Within HSE06 with spin-orbit coupling, AgHg2Te2I [Cmc21] is found to have an αR (CBM, HSE06) of 0.22 eV Å, a proportion of conduction band edge spin polarization along one axis, HSE06 hybrid functional of 62 %, a HSE06 overall share of conduction-band-edge spins along a single axis of 61 %, a valence-band-edge valley splitting calculated with HSE06 of 0.000 meV and a difference between the minimum direct gap and the fundamental gap (HSE06+SOC) of 0.00 eV.

Within HSE06 with spin-orbit coupling, PbPoO3 [P41] is found to have an αR (CBM, HSE06) of 1.04 eV Å, a proportion of conduction band edge spin polarization along one axis, HSE06 hybrid functional of 37 %, a HSE06 overall share of conduction-band-edge spins along a single axis of 36 %, a valence-band-edge valley splitting calculated with HSE06 of 0.000 meV and a difference between the minimum direct gap and the fundamental gap (HSE06+SOC) of 0.42 eV.

Ag2PbSiS4 [Ama2] was studied in HSE06 with spin-orbit coupling, where its αR (CBM, HSE06) equals 0.44 eV Å, its proportion of conduction band edge spin polarization along one axis, HSE06 hybrid functional equals 100 %, its HSE06 overall share of conduction-band-edge spins along a single axis equals 50 %, its valence-band-edge valley splitting calculated with HSE06 equals 0.000 meV and its difference between the minimum direct gap and the fundamental gap (HSE06+SOC) equals 0.00 eV.

Within HSE06 with spin-orbit coupling, CH3NH3SnI3 [R3m] is found to have an αR (CBM, HSE06) of 0.43 eV Å, a Rashba parameter at the valence band maximum (HSE06) of 0.46 eV Å, a HSE06 overall share of conduction-band-edge spins along a single axis of 50 %, a difference between the minimum direct gap and the fundamental gap (HSE06+SOC) of 0.00 eV, a HSE06-calculated overall uniaxial share of spin polarisation at the valence band edge of 50 % and a valence-band-edge valley splitting calculated with HSE06 of 0.000 meV.

AgHgGaTe3 [Cc] was studied in HSE06 with spin-orbit coupling, where its αR (CBM, HSE06) equals 0.21 eV Å, its Rashba parameter at the valence band maximum (HSE06) equals 0.55 eV Å, its HSE06 overall share of conduction-band-edge spins along a single axis equals 88 %, its difference between the minimum direct gap and the fundamental gap (HSE06+SOC) equals 0.00 eV, its HSE06-calculated overall uniaxial share of spin polarisation at the valence band edge equals 93 % and its valence-band-edge valley splitting calculated with HSE06 equals 0.000 meV.

Within HSE06 with spin-orbit coupling, Zr3Po3Cl14 [P1] is found to have an αR (CBM, HSE06) of 1.69 eV Å, a proportion of conduction band edge spin polarization along one axis, HSE06 hybrid functional of 100 %, a HSE06 overall share of conduction-band-edge spins along a single axis of 99 %, a valence-band-edge valley splitting calculated with HSE06 of 0.000 meV and a difference between the minimum direct gap and the fundamental gap (HSE06+SOC) of 0.00 eV.

Within HSE06 with spin-orbit coupling, PbTeO3 [P41] is found to have an αR (CBM, HSE06) of 0.57 eV Å, a proportion of conduction band edge spin polarization along one axis, HSE06 hybrid functional of 44 %, a HSE06 overall share of conduction-band-edge spins along a single axis of 44 %, a valence-band-edge valley splitting calculated with HSE06 of 0.000 meV and a difference between the minimum direct gap and the fundamental gap (HSE06+SOC) of 0.29 eV.

Within HSE06 with spin-orbit coupling, La2Bi3Te3I9 [P31m] is found to have an αR (CBM, HSE06) of 2.09 eV Å, a proportion of conduction band edge spin polarization along one axis, HSE06 hybrid functional of 50 %, a HSE06 overall share of conduction-band-edge spins along a single axis of 50 %, a valence-band-edge valley splitting calculated with HSE06 of 0.000 meV and a difference between the minimum direct gap and the fundamental gap (HSE06+SOC) of 0.03 eV.

LiLaSnSe4 [Ama2] was studied in HSE06 with spin-orbit coupling, where its αR (CBM, HSE06) equals 0.09 eV Å, its proportion of conduction band edge spin polarization along one axis, HSE06 hybrid functional equals 95 %, its HSE06 overall share of conduction-band-edge spins along a single axis equals 95 %, its valence-band-edge valley splitting calculated with HSE06 equals 0.000 meV and its difference between the minimum direct gap and the fundamental gap (HSE06+SOC) equals 0.00 eV.

AtO3H [P212121] was studied in HSE06 with spin-orbit coupling, where its αR (CBM, HSE06) equals 0.86 eV Å, its proportion of conduction band edge spin polarization along one axis, HSE06 hybrid functional equals 71 %, its HSE06 overall share of conduction-band-edge spins along a single axis equals 70 %, its valence-band-edge valley splitting calculated with HSE06 equals 0.000 meV and its difference between the minimum direct gap and the fundamental gap (HSE06+SOC) equals 0.08 eV.

Within HSE06 with spin-orbit coupling, K2Sn2SbAs [Pmc21] is found to have an αR (CBM, HSE06) of 1.01 eV Å, a proportion of conduction band edge spin polarization along one axis, HSE06 hybrid functional of 52 %, a HSE06 overall share of conduction-band-edge spins along a single axis of 52 %, a valence-band-edge valley splitting calculated with HSE06 of 0.000 meV and a difference between the minimum direct gap and the fundamental gap (HSE06+SOC) of 0.05 eV.